compound; symmetry; case; theory; mean outward relaxation of the nearest neighbours around the defect [Å]; displacement d_max of the most displaced host atom [Å]
trigonal Sb3Te2S; No. 164; Vac_Sb (q = 0) (site 2 of 3), 48-atom simulation cell; r²SCAN+D3(BJ); 0.032; 0.627